| Crystal | Symmetry | System | Method | Remark | Result |
|---|---|---|---|---|---|
| orthorhombic Hf₂Cu₂GeSiBiSb | I2₁2₁2₁ | - | HSE06 | - | electronic density of states near the Fermi level (within about 0.4 eV) 0.192 states/eV per atom |
| ZrGe3 | Cmcm | - | PET-OMat-S (machine-learned potential) | - | K_0 94 GPa |
| Ge₃C | - | film with its surfaces parallel to the (112̄0) planes, about 7 Å thick ({110} on the underlying cubic axes), with Sn for the outermost Ge | HSE12 | - | calculated VBM–CBM gap 0.00 eV |
| monoclinic Mn₃Li₂Te₄ | Cm | - | PBEsol | - | volume 25.2 Å^3/atom |
| SrAg3Ga2 | P6/mmm | - | SG4 | - | electronic density of states near the Fermi level (within about 0.4 eV) 0.454 states/eV per atom |
| tetragonal Sr₂OPo | P4/nmm | - | HISS | - | calculated E_g^dir 2.958 eV; direction-averaged hole mass m_h (harmonic mean) 0.465 m_e |
| hexagonal Al₂Cu₄HfSr | P6̄m2 | Zn replacing Cu (Zn_Cu) (7-fold site), 1 in 16 | PBEsol | - | electronic density of states near the Fermi level (within about 0.4 eV) 0.440 states/eV per atom |
| rhombohedral Al₂GaSc₂N₅ | R3̄m | In replacing Ga (In_Ga), 1 in 4 | LDA | doubtful: it includes the strain energy of another functional's geometry | substitution energy 1.51 eV |